DFT results

## a Ge dangling bond (backed by two Ge and one Si) near the interface of SiO2 on relaxed Si0.25Ge0.75(001), 0.5 Å into the Si0.25Ge0.75 from interface 2, total charge 0, reaction: Ge• + HCl → Ge-Cl + H
r²SCAN results
remark: one path at one site in one model; the released atom ends up bonded, not free; not checked against measurements
final-state energy relative to the isolated neutral dangling bond and gas-phase HCl: -0.25 eV

## elementary step Co(CH2CHCH2)(CO)3* → Co(CH2CHCH)(CO)3* + H* on the Si termination of CoSi2(111) at 6.1 nm⁻² I precoverage, A = 1.49 nm²
harmonic transition-state theory on RPBE//rev-vdW-DF2 results
remark: the barrier may be far too high, as the path may not begin at the reactant's lowest pose; the layer rearranges into a higher form than its reference, and a lower one may exist; the search may have missed a lower arrangement of the layer; may be too fast, as any rise to the separated fragments isn't counted
log10(sr) at 300 °C, with sr the reactive sticking coefficient without blocking by the layer: -30.2